First-principles data

| crystal | symmetry | system | method | remark | formation energy [eV] |
|---|---|---|---|---|---|
| Sc3Rh2PdGa3 | #157 | point defect V_Ga[0], 27-atom supercell, referenced to the pure elements | PET-OMat-S (machine-learned potential) | - | 1.93 |
| YbCoIn5 | #123 | point defect V_Co[0], 28-atom supercell, referenced to the pure elements | DFT-PBEsol | - | 0.49 |
| WMo3STe7 | #8 | point defect V_Te[0] (site 1 of 7), 24-atom supercell, referenced to the pure elements | r²SCAN+rVV10 | - | 2.84 |
| SrSnS2F | #129 | point defect S_Sn[0], 40-atom supercell, referenced to the pure elements | DFT-PBEsol | doubtful | 1.66 |